harmonic transition-state theory on RPBE//rev-vdW-DF2 run on reaction Ru(PhEt)(chd)* → Ru(chd)* + PhEt* on Ru(10-15) precovered with 5.9 CO per nm², 1.69 nm² cell, PhEt: ethylbenzene, chd: 1,3-cyclohexadiene (remark: may be too fast, as any rise to the separated fragments isn't counted) finished: log₁₀ of the reaction probability per gas-surface collision at 300 °C, without blocking by the layer = -11.8
harmonic transition-state theory on RPBE//rev-vdW-DF2 run on reaction Mo((CH3)3CN)2(N(CH3)2)2* → Mo((CH3)3CN)2(N(CH3)2)* + N(CH3)2* on Mo(110) precovered with 2.3 (CH3)3CN per nm², 1.75 nm² cell (remark: may be too fast, as any rise to the separated fragments isn't counted) finished: log₁₀ of the reaction probability per gas-surface collision at 300 °C, without blocking by the layer = -49.2
harmonic transition-state theory on r2SCAN+rVV10//rev-vdW-DF2 run on reaction Ir(EtCp)(chd)* → Ir(chd)* + (EtCp)* on Ir(111) precovered with 5.6 CO per nm², 1.61 nm² cell, chd: 1,3-cyclohexadiene (remark: the same calculation in rev-vdW-DF2 missed its lab check on clean surfaces' barriers; any barrier to entering the layer is left out; DFT didn't follow the whole path; the saddle is mainly another motion than the bond's breaking; may be too fast, as any rise to the separated fragments isn't counted) finished: log₁₀ of the reaction probability per gas-surface collision at 300 °C, without blocking by the layer = 0.0
harmonic transition-state theory on rev-vdW-DF2 run on reaction CoCp2* → Co(cyclo[CCHCHCHCH])(Cp)* + H* on Co/Si-terminated CoSi(100) precovered with 5.1 CH3 per nm², 1.56 nm² cell (remark: this method missed its lab check on clean surfaces' barriers; any barrier to entering the layer is left out; may be too fast, as any rise to the separated fragments isn't counted) finished: log₁₀ of the reaction probability per gas-surface collision at 300 °C, without blocking by the layer = -0.1
harmonic transition-state theory on rev-vdW-DF2 run on RhCl(CO)₂* → RhCl(CO)* + CO* on Rh(111) precovered with 15.9 Zn atoms/nm², 1.01 nm² cell (remark: this method missed its lab check on clean surfaces' barriers; may be too fast, as any rise to the separated fragments isn't counted) finished: reactive sticking coefficient at 300 °C (log10) = 0.0
harmonic transition-state theory on RPBE//rev-vdW-DF2 run on reaction Co(iPr-dad)2* → Co(CH3CH(CH3)NCHCNCH(CH3)CH3)(iPr-dad)* + H* on Si-terminated CoSi2(111) precovered with 4.0 CH3 per nm², 1.49 nm² cell, iPr-dad: 1,4-diisopropyl-1,4-diazabutadiene (remark: the layer rearranges into a higher form than its reference, and a lower one may exist; any barrier to entering the layer is left out; may be too fast, as any rise to the separated fragments isn't counted) finished: log₁₀ of the reaction probability per gas-surface collision at 300 °C, without blocking by the layer = -25.6
harmonic transition-state theory on optB88-vdW//rev-vdW-DF2 run on AlH(CH₃)₂* → Al(CH₃)₂* + H* reaction on dmap-precovered (2.4 dmap/nm²) NiAl(110) with Al/Ni termination, 1.64 nm² cell, dmap: 1-dimethylamino-2-propoxide (remark: the same calculation in rev-vdW-DF2 missed its lab check on clean surfaces' barriers; the layer has a lower arrangement that the search missed; any barrier to entering the layer is left out; only an estimate, as no saddle converged) finished: log₁₀ of the reaction probability per gas-surface collision at 300 °C, without blocking by the layer = 0.0
harmonic transition-state theory on rev-vdW-DF2 run on decomposition of TaF₅* to TaF₄* + F* over silicon-terminated TaSi₂(101̄2) with preadsorbed iodine (6.5 atoms/nm²), 1.53 nm² cell (remark: this method missed its lab check on clean surfaces' barriers; the search may have missed a lower arrangement of the layer; may be too fast, as any rise to the separated fragments isn't counted) finished: log₁₀ of the reaction probability per gas-surface collision at 300 °C, without blocking by the layer = -13.4